Calculated properties

CH4 on Si(111) terminated by one CH3 group per surface Si atom, associative (non-dissociative) adsorption at 0.87 nm⁻²
functional: r2SCAN+rVV10
nearest nonbonded approach of adsorbate H to surface C: 3.20 angstrom
largest Δr(C–H) upon adsorption: 0.001 angstrom

H2 adsorbed on a free sheet of graphene, coverage 0.77 per nm², intact
functional: r2SCAN+rVV10
nearest nonbonded approach of adsorbate H to surface C: 2.99 angstrom
largest change in H–H bond distance upon adsorption: 0.002 angstrom